HfZrO4 (Pc), La on Hf's site next to Y on Zr's site, polar orthorhombic phase, Hf and Zr in alternate (001) planes, charge 0, atom: O with 1 Zr at 2.07 Å, 1 Hf at 2.15 Å, 1 La at 2.27 Å and 1 Y at 2.30 Å, 2.3 Å from the defect by PBEsol ΔSCF on r2SCAN geometries (remark: such values missed their lab check) => oxygen 1s core-electron binding energy minus its value at the same site in the defect-free lattice -0.37 eV, ΔE_B(O 1s) relative to the perfect-crystal O site average -0.14 eV
bare Pt(111), O atom (bonded to H and C) of intact adsorbed HCOOH, coverage 0.94 per nm² by RPBE ΔSCF on r2SCAN+rVV10 geometries (remark: not checked against measurements) => O 1s BE shift (adsorbate-free surface WF added, ref. O bound to H and C in HCOOH gas) -2.11 eV
indium zinc oxide (amorphous, 1 In per 3 Zn), O atom (neighbours Zn at 1.93 Å (which has 4 O), Zn at 1.97 Å (4 O), Zn at 1.98 Å (4 O), Zn at 2.40 Å (4 O); 2.7 Å from the defect) at an O vacancy holding one H (charge +1; as H on metal; the missing O was bonded to 4 Zn; nearest metals Zn at 1.9 Å, Zn at 2.0 Å, Zn at 2.0 Å, Zn at 3.0 Å and Zn at 3.5 Å) by r2SCAN ΔSCF (remark: not checked against measurements; a learned potential made the glass; without the cell's charged background, about 0.2 eV higher per unit of positive charge) => oxygen 1s core-level binding energy minus its mean value in the film without defects 0.15 eV
hydroxylated wurtzite ZnO(10-10) with 3.0 on-top OH, 3.0 μ-OH and 3.0 H2O per square nanometre, O atom (in C9H21O3Ti; bonded to C and Ti; accepting an H bond from O; one of 3 alike) of the adsorbed product of the step O-H* + Ti(OiPr)4 → O-Ti(OiPr)3* + iPrOH, 0.75 nm⁻² coverage by r2SCAN ΔSCF on r2SCAN+rVV10 geometries (remark: not checked against measurements; the product may have lower forms) => oxygen 1s core-level binding-energy shift relative to O bonded to C and Ti in gaseous Ti(OiPr)4 -0.52 eV, initial-state part of the O 1s shift (relative to O bonded to C and Ti in gaseous Ti(OiPr)4) 0.20 eV, final-state (screening) part of the O 1s shift (relative to O bonded to C and Ti in gaseous Ti(OiPr)4) -0.72 eV
W(001)/Hf0.5Zr0.5O2 (orthorhombic)/W(001) + 6.0 O/nm², O atom (bonded to 2 Zr at 2.02 to 2.20 Å and 1 W at 2.09 Å; 2.4 Å from the defect's centre; 1.8 Å into the orthorhombic Hf0.5Zr0.5O2 from the electrode's outer plane that the polarization points towards) at F on O's site (2.4 Å into the orthorhombic Hf0.5Zr0.5O2 from the electrode's outer plane that the polarization points towards) in a stack by r2SCAN ΔSCF (remark: atoms' shifts narrowly missed their lab check; one small model of the interface; the stack has a lower, rebuilt form) => O 1s chemical shift relative to the same atom in the absence of the defect 0.31 eV
amorphous Ga-Zn oxide (Ga:Zn = 1:1), O atom (neighbours Ga at 1.79 Å (which has 4 O), Zn at 1.92 Å (4 O), Zn at 2.05 Å (5 O); 2.67 Å from the defect) at interstitial H (charge -1; as H on metal; nearest metals Ga at 1.6 Å, Zn at 1.7 Å, Zn at 2.7 Å, Ga at 2.7 Å and Ga at 3.2 Å) by r2SCAN ΔSCF (remark: not checked against measurements; a learned potential made the glass; usually not the lowest form at this charge; includes a lasting rearrangement of the glass; without the cell's charged background, about 0.2 eV higher per unit of positive charge) => oxygen 1s core-level binding energy minus its mean value in the film without defects -0.72 eV
TiN(001)/monoclinic HfO2(010)/TiN(001) capacitor with excess oxygen (7.5 atoms/nm²), O atom (bonded to 3 Hf at 2.06 to 2.17 Å; 2.7 Å from the defect's centre; 4.7 Å into the monoclinic HfO2(010) from the electrode's outer plane) at Ti on Hf's site (2.9 Å into the monoclinic HfO2(010) from the electrode's outer plane) in a stack by LAK ΔSCF on r2SCAN geometries (remark: atoms' shifts narrowly missed their lab check; one small model of the interface; the shift's zero is unsure by a few tenths of an eV) => O 1s binding energy shift referenced to the average in defect-free monoclinic HfO2(010) at 3–5.5 Å from the metal -0.39 eV
Hf0.5Zr0.5O2 (orthorhombic, (100) orientation) on Al2O3 (amorphous), O atom (bonded to 2 Al at 1.85 to 1.94 Å, 1 Hf at 2.29 Å and 1 Zr at 2.34 Å; 2.4 Å from the defect's centre; 0.3 Å into the amorphous Al2O3 from the interface) at an O vacancy (charge 0; at the interface) in a stack by HSE06 ΔSCF (remark: atoms' shifts narrowly missed their lab check; one small model of the interface; the alloy is an ordered stand-in; includes this model's interface dipole) => chemical shift of the O 1s line relative to its mean in defect-free orthorhombic Hf0.5Zr0.5O2 0.24 eV
monoclinic HfO2(001) after amination, with bridge-bonded NH2 at 3.8 nm⁻² and bridge-bonded OH at 3.8 nm⁻², O atom (bonded to C, and to Hf of the surface; accepting an H bond from O) of intact adsorbed hexafluoroacetylacetone (enol), 0.95 nm⁻² coverage by r2SCAN ΔSCF on r2SCAN+rVV10 geometries (remark: not checked against measurements; the surface is metastable, as it has a lower form; at best metastable, as a reacted form is lower; a bond of the surface opens) => core-level O 1s binding-energy shift relative to O bonded to C in gaseous Hhfac -3.50 eV, initial-state part of the O 1s shift (relative to O bonded to C in gaseous Hhfac) -2.35 eV, final-state (screening) contribution to the O 1s core-level binding-energy shift relative to O bonded to C in gaseous Hhfac -1.15 eV
am-InGaZnO4, O atom (of a hydroxyl; neighbours In at 2.10 Å (which has 6 O), In at 2.14 Å (5 O); H at 0.995 Å; 1.0 Å from the defect) at interstitial H (charge +1; as a hydroxyl; nearest metals Zn at 2.6 Å, In at 2.6 Å, Ga at 2.6 Å, In at 2.7 Å and Zn at 2.8 Å) by LAK ΔSCF on r2SCAN geometries (remark: a learned potential made the glass; includes a lasting rearrangement of the glass; without the cell's charged background, about 0.2 eV higher per unit of positive charge) => oxygen 1s core-level binding energy minus its mean value in the film without defects 0.58 eV
amorphous oxide with a metal composition of In:Ga:Zn = 3:2:1, O atom (of a hydroxyl; neighbours Zn at 2.03 Å (which has 4 O), In at 2.23 Å (5 O), In at 2.24 Å (6 O); H at 0.969 Å; 0.97 Å from the defect) at interstitial H (charge +1; as a hydroxyl; nearest metals Zn at 2.3 Å, In at 2.4 Å, In at 2.6 Å, In at 2.7 Å and In at 3.5 Å) by LAK ΔSCF on r2SCAN geometries (remark: a learned potential made the glass; without the cell's charged background, about 0.2 eV higher per unit of positive charge) => oxygen 1s core-level binding energy minus its mean value in the film without defects 1.69 eV
indium gallium oxide (amorphous, 1 In per 1 Ga), O atom (neighbours In at 2.04 Å (which has 5 O), In at 2.10 Å (6 O), In at 2.11 Å (6 O)), melt-quench model no. 5, without defects by HSE06 ΔSCF on r2SCAN geometries (remark: not checked against measurements; a learned potential made the glass) => oxygen 1s core-level binding energy minus its mean value in the film without defects -1.26 eV
amorphous HfO2 film on a monolayer of WSe2, O atom (bonded to 3 Hf at 2.00 to 2.20 Å; 1.1 Å from the defect's centre; 3.4 Å into the amorphous HfO2 from the interface) at an O vacancy (charge +2; 4.2 Å into the amorphous HfO2 from the interface) in a stack by r2SCAN ΔSCF on HSE06+D3(BJ) geometries (remark: atoms' shifts narrowly missed their lab check; one small model of the interface; atoms move off their sites) => E_B − ⟨E_B⟩ for O 1s (average taken inside the amorphous HfO2 without the defect) 0.26 eV
cubic Y2O3 (Ia-3), Al on Y's site next to a vacancy of O, charge -2, on the Y site with 6 O at 2.25 to 2.33 Å, atom: O with 1 Al at 1.83 Å and 3 Y at 2.28 to 2.39 Å, 1.8 Å from the defect by r2SCAN ΔSCF (remark: such values missed their lab check) => O 1s binding energy shift with respect to the pristine bulk -0.32 eV, initial-state contribution to the O 1s core-level shift relative to the perfect crystal -0.29 eV, screening contribution to the O 1s binding-energy shift with respect to the pristine crystal -0.03 eV
amorphous ZrO2 on an amorphous Al2O3 substrate, O atom (bonded to 3 Zr at 2.04 to 2.30 Å; 1.7 Å from the defect's centre; 5.6 Å into the amorphous ZrO2 from the interface) at an O vacancy (charge +2; 5.6 Å into the amorphous ZrO2 from the interface) in a stack by r2SCAN ΔSCF on HSE06 geometries (remark: atoms' shifts narrowly missed their lab check; one small model of the interface; includes a wider rearrangement of the stack) => O 1s chemical shift relative to the same atom in the absence of the defect -0.17 eV
amorphous HfO2 film on a monolayer of WS2, O atom (bonded to 3 Hf at 2.07 to 2.23 Å; 0.0 Å from the defect's centre; 1.6 Å into the amorphous HfO2 from the interface) at an O dangling bond (backed by three Hf) (charge -1; 1.6 Å into the amorphous HfO2 from the interface) in a stack by r2SCAN ΔSCF on HSE06+D3(BJ) geometries (remark: atoms' shifts narrowly missed their lab check; one small model of the interface) => E_B − ⟨E_B⟩ for O 1s (average taken inside the amorphous HfO2 without the defect) -1.22 eV
amorphous HfO2 on an amorphous Al2O3 substrate, O atom (bonded to 3 Hf at 2.03 to 2.18 Å; 3.8 Å from the defect's centre; 3.9 Å into the amorphous HfO2 from the interface) at an O vacancy (charge -2; 0.5 Å into the amorphous HfO2 from the interface) in a stack by PBEsol ΔSCF on HSE06 geometries (remark: atoms' shifts narrowly missed their lab check; one small model of the interface; includes a wider rearrangement of the stack) => O 1s chemical shift relative to the same atom in the absence of the defect -0.77 eV, initial-state component of the O 1s CLS vs. the same atom in the defect-free cell -0.45 eV, final-state relaxation contribution to the O 1s BE shift vs. the same atom with no defect -0.32 eV
layer of (001)-oriented m-HfO2 with an amorphous SiO2 underlayer, O atom (bonded to 2 Hf at 1.90 to 1.92 Å with an angle of 141°; 2.7 Å from the defect's centre; 0.7 Å into the monoclinic HfO2 from the interface) at an O vacancy (charge 0; 3.4 Å into the monoclinic HfO2 from the interface) in a stack by HSE06 ΔSCF (remark: atoms' shifts narrowly missed their lab check; one small model of the interface) => O 1s core-level shift relative to the mean binding energy inside the defect-free monoclinic HfO2 -0.81 eV
monoclinic ZrO2 (P21/c), La on Zr's site next to Y on Zr's site, charge 0, atom: O with 1 O at 1.50 Å, 2 Zr at 2.13 to 2.82 Å, 1 Y at 2.20 Å and 1 La at 2.57 Å, 2.2 Å from the defect by r2SCAN ΔSCF (remark: such values missed their lab check; less sure, as charge may have moved towards the hole) => oxygen 1s core-electron binding energy minus its value at the same site in the defect-free lattice 3.10 eV, ΔE_B(O 1s) relative to the perfect-crystal O site average 2.88 eV, ΔE_B(O 1s) due to final-state effects (vs. the same site in the pristine host) -0.04 eV
cuprous oxide (Cu2O) (Pn-3m), pair made of Cu-site Zn and Cu-site Zn (Zn_Cu–Zn_Cu), charge 0, atom: O with 3 Cu at 1.82 to 1.89 Å and 1 Zn at 1.96 Å, 2.0 Å from the defect by PBEsol ΔSCF on r2SCAN geometries (remark: such values missed their lab check; less sure, as charge may have moved towards the hole) => O 1s binding energy shift with respect to the pristine bulk -0.45 eV
bare Cu(111) slab, O atom (bonded to C and Si) of intact adsorbed SiMe(OMe)3, 1.14 nm⁻² coverage by r2SCAN ΔSCF on r2SCAN+rVV10 geometries (remark: not checked against measurements; the hole is probably overscreened in this small cell; a charge-transfer final state, so the main line may lie higher) => core-level O 1s binding-energy shift (relative to O bonded to C and Si in gaseous SiMe(OMe)3, after adding the adsorbate-free surface's work function) 0.31 eV, final-state (screening) part of the O 1s shift (relative to O bonded to C and Si in gaseous SiMe(OMe)3, after adding the adsorbate-free surface's work function) -1.41 eV
indium gallium oxide (amorphous, 1 In per 2 Ga), O atom (neighbours Ga at 1.79 Å (which has 4 O), Ga at 1.83 Å (4 O), In at 2.08 Å (5 O)), melt-quench model no. 7, without defects by HSE06 ΔSCF on r2SCAN geometries (remark: not checked against measurements; a learned potential made the glass) => oxygen 1s core-level binding energy minus its mean value in the film without defects 0.70 eV
bare anatase TiO2(101), O atom (bonded to C and Al, and to Ti of the surface) of intact adsorbed AlMe2(OiPr), coverage 0.86 per nm² by r2SCAN ΔSCF on r2SCAN+rVV10 geometries (remark: not checked against measurements) => O 1s binding energy shift relative to O bonded to C and Al in gas-phase AlMe2(OiPr) -0.01 eV, initial-state part of the O 1s shift (relative to O bonded to C and Al in gaseous AlMe2(OiPr)) 1.75 eV, final-state (screening) part of the O 1s shift (relative to O bonded to C and Al in gaseous AlMe2(OiPr)) -1.76 eV
amorphous oxide with a metal composition of In:Ga:Zn = 3:1:1, O atom (neighbours Ga at 1.82 Å (which has 4 O), Zn at 1.97 Å (4 O), In at 2.11 Å (5 O)), melt-quench model no. 7, without defects by LAK ΔSCF on r2SCAN geometries (remark: not checked against measurements; a learned potential made the glass) => oxygen 1s core-level binding energy minus its mean value in the film without defects 0.20 eV
amorphous HfO2 on an amorphous In2O3 substrate, O atom (bonded to 1 H at 0.97 Å and 2 In at 2.09 to 2.18 Å; bonded to the added H; 2.7 Å into the amorphous In2O3 from the interface) at interstitial H (charge +1; 2.1 Å into the amorphous In2O3 from the interface) in a stack by PBEsol ΔSCF on HSE06 geometries (remark: atoms' shifts narrowly missed their lab check; one small model of the interface) => O 1s chemical shift relative to the same atom in the absence of the defect 1.62 eV, initial-state component of the O 1s CLS vs. the same atom in the defect-free cell 0.87 eV, final-state relaxation contribution to the O 1s BE shift vs. the same atom with no defect 0.75 eV
gallium zinc oxide (amorphous, 1 Ga per 2 Zn), O atom (neighbours Ga at 1.92 Å (which has 4 O), Zn at 1.99 Å (4 O), Zn at 2.00 Å (4 O), Zn at 2.01 Å (4 O)), melt-quench model no. 7, without defects by LAK ΔSCF on r2SCAN geometries (remark: not checked against measurements; a learned potential made the glass) => oxygen 1s core-level binding energy minus its mean value in the film without defects 0.18 eV
amorphous oxide with a metal composition of In:Ga:Zn = 3:1:2, O atom (of a hydroxyl; neighbours Ga at 1.83 Å (which has 4 O), In at 2.19 Å (6 O); H at 0.973 Å; 0.97 Å from the defect) at interstitial H (charge -1; as a hydroxyl; nearest metals Ga at 2.3 Å, In at 2.6 Å, In at 2.8 Å, In at 2.8 Å and Ga at 3.0 Å) by LAK ΔSCF on r2SCAN geometries (remark: a learned potential made the glass; it may ionize in a larger cell; metals trap two of the electrons, and in HSE06 such forms are almost never as stable as charge +1; without the cell's charged background, about 0.2 eV higher per unit of positive charge) => oxygen 1s core-level binding energy minus its mean value in the film without defects 1.64 eV
carbon (C) (Fd-3m), pair made of substitutional S and substitutional O (S_C–O_C), charge +2, atom: O with 3 C at 1.52 Å, part of the defect by HSE06 ΔSCF on r2SCAN geometries (remark: such values missed their lab check; one k-point can split like atoms by about 0.3 eV) => O 1s core-level binding energy shift relative to interstitial O in charge state 0 3.78 eV
gaseous carbon dioxide (CO2), O atom (bonded to C; one of 2 alike), isolated molecule by CCSD(T) with a fixed core hole on r2SCAN+rVV10 geometries => oxygen 1s core-electron binding energy shift (ΔCEBE) from O bonded to 2 H in gaseous H2O 1.45 eV
β-gallium oxide, pair made of the H interstitial and Ga-site In (H_i–In_Ga), charge +1, on the Ga site with 6 O at 1.94 to 2.07 Å, atom: O with 1 H at 1.00 Å, 2 Ga at 1.93 to 2.12 Å and 1 In at 2.26 Å, 1.0 Å from the defect by HSE06 ΔSCF on r2SCAN geometries (remark: such values missed their lab check) => oxygen 1s core-electron binding energy minus its value at the same site in the defect-free lattice 2.43 eV, ΔE_B(O 1s) relative to the perfect-crystal O site average 2.20 eV
amorphous Al2O3 on amorphous InGaZnO4, O atom (bonded to 1 H at 0.99 Å and 2 Al at 1.77 to 1.99 Å; bonded to the added H; 4.1 Å into the amorphous Al2O3 from the interface) at an O vacancy with added H (charge +3; 3.4 Å into the amorphous Al2O3 from the interface) in a stack by PBEsol ΔSCF on HSE06 geometries (remark: atoms' shifts narrowly missed their lab check; one small model of the interface; includes a wider rearrangement of the stack; atoms move off their sites; the passivant doesn't stay bonded at the defect) => O 1s chemical shift relative to the same atom in the absence of the defect 1.59 eV, initial-state component of the O 1s CLS vs. the same atom in the defect-free cell 1.22 eV, final-state relaxation contribution to the O 1s BE shift vs. the same atom with no defect 0.37 eV
amorphous HfO2 on an amorphous InGaZnO4 substrate, O atom (bonded to 1 Zn at 1.95 Å and 2 In at 2.01 to 2.06 Å; 5.6 Å from the defect's centre; 4.5 Å into the amorphous InGaZnO4 from the other interface) at an O vacancy (charge 0; 6.3 Å into the amorphous InGaZnO4 from the interface) in a stack by HSE06 ΔSCF (remark: atoms' shifts narrowly missed their lab check; one small model of the interface; includes a wider rearrangement of the stack) => O 1s chemical shift relative to the same atom in the absence of the defect -0.11 eV